Computed values

PBEsol run on Mg3BN3 in P63/mmc, -0.5% biaxial strain in the (11-20) plane finished: ΔE vs. the undeformed cell = 0.388 meV atom⁻¹, half-trace of the in-plane stress tensor (compression negative) = -0.918 GPa